We ran r2SCAN+SOC on CaZnAl intermetallic (C2/m) and found that its V/N is 21.5 Å3/atom.
We ran HSE on LaSc3S4 (Pm-3m) (+0.75% biaxial strain in the (001) plane) and found that its V/N is 20.1 Å3/atom.
When SrCaMgTeO6 (Cm) is calculated with r2SCAN+D3(BJ)-ATM, the V/N is 12.0 Å3/atom.
When ordered Ta0.5Nb0.5CoSi (P-4m2) is calculated with LDA, the V/N is 14.2 Å3/atom.
When the yttrium germanide YGe3 (Cmcm) ([010] axis strained uniaxially by -1%) is calculated with r2SCAN+D3(BJ)-ATM, the V/N is 20.3 Å3/atom.
We ran EAM (force field) on ZrPd2Au intermetallic (I4/mmm) and found that its V/N is 17.8 Å3/atom.
We ran HSE on MnAu2Ga (Fm-3m) and found that its V/N is 16.8 Å3/atom.
We ran r2SCAN+D3(BJ)-ATM on Ba8P4SO (C2/m) and found that its V/N is 34.5 Å3/atom.
We ran HSE on Pd2AgAu intermetallic (P2/m) and found that its V/N is 16.2 Å3/atom.
When VNb3C2N2 (P4/mmm) is calculated with HSE, the V/N is 10.3 Å3/atom.
We ran OFR2 on WRh2Ni intermetallic (I4/mmm) and found that its V/N is 13.3 Å3/atom.
When Cs2KZrOBr5 (I4mm) is calculated with r²SCAN, the V/N is 35.4 Å3/atom.